First-principles data

## Al4TeSeS2 (space group P3m1)
HSE06@PBE results
calculated lowest direct bandgap: 1.853 eV

## CaZn2P2 (space group P-3m1), uniaxial [0001] strain of -3%
PBEsol+D3(BJ) results
calculated lowest direct bandgap: 0.789 eV